DFT results

Compound, Symmetry, System, Theory, E_strained − E_unstrained [meV per atom], Mean in-plane stress σ∥ (positive = tensile) [GPa]
AgNiTi4, "P4/mmm, No. 123", +1% equibiaxial strain in (110), PET-OMat-S (machine-learned potential), 1.774, 1.790